TiMoMn4 (space group F-43m) by SOGGA → N(E) within ~0.4 eV of EF 1.428 states/eV per atom
Sr3LaFe4O12 (space group Im-3m) by r2SCAN → N(E) within ~0.4 eV of EF 0.211 states/eV per atom, largest local magnetic moment (spin contribution) 3.416 Bohr magnetons
YPd6Ga4 (space group P-6m2), point defect Zn_Ga (9-fold site), sublattice concentration 1/12 by HSE06 → N(E) within ~0.4 eV of EF 0.332 states/eV per atom
Ag2GaSnSe4 (space group I-4), point defect Mn_Ag (site 1 of 2), sublattice concentration 1/10 by TM → N(E) within ~0.4 eV of EF 0.229 states/eV per atom, spin polarisation of the electronic states near the Fermi level 16.96 %, net spin magnetic moment per cell 3.104 Bohr magnetons, largest local magnetic moment (spin contribution) 4.078 Bohr magnetons